First-principles data

PBE+D3(BJ) run on 3R-MoSe2, +1% isotropic strain within the (0001) plane finished: perpendicular strain ε_⊥ along the (0001) normal = -0.615 %
HSE run on GeSc2SeTe3 in Imm2 finished: theoretical lowest direct band-gap energy E_dir = 1.023 eV
DFT-LDA run on Ti2Sn2S5Te3 in Pm, -1.2% isotropic strain within the (001) plane finished: D(E) averaged from about 0.4 eV below to about 0.4 eV above E_F = 0.365 states/eV per atom
GFN1-xTB (tight binding) run on kochkarite (PbBi4Te7), +2.4% uniaxial deformation along [11-20] finished: volume = 30 Å³ per atom
GGA-PBE run on VS2, atomically thin sheet, under an in-plane biaxial strain of +3% (remark: doubtful: the gap is so narrow that the bands may be crossed or inverted) finished: theoretical energy band gap = 0.1 eV
GGA-PBEsol run on CeAg2Ga2 in I4/mmm, on the lattice of CeIr2Ga2 finished: highest spin moment of any atom = 0.341 Bohr magnetons
r²SCAN run on B2 OsSi, shear strain of +4.5% between the [110] and [001] directions finished: theoretical energy band gap = 0.0 eV; vs measured: unstrained OsSi (cubic FeSi type, P213): band gap = 0.34 eV (300 K)
SevenNet-0 (machine-learned potential) run on ZrHf3O8 in Immm finished: volume = 13 Å³ per atom
rSCAN run on NaLiNb2O6 in R3, +2.25% shear strain between [0001] and [11-20] finished: theoretical lowest direct band-gap energy E_dir = 3.492 eV
GGA-PBE run on IrNi3Si4 in Pm, -2% biaxial strain in the (100) plane finished: a-axis length = 5.369 Å, b lattice parameter = 3.293 Å, lattice parameter c = 5.716 Å, calculated density = 7.896 g/cm^3, average nearest-neighbor distance = 2.312 Å, shortest Ir–neighbor distance in the first coordination shell = 2.359 Å
GGA-PBEsol run on ZnSiN2 in R3m finished: volume = 10 Å³ per atom
MS2 run on SrSnO3 in R-3 (remark: doubtful) finished: hole effective mass (harmonic mean over directions) = 2.194 m₀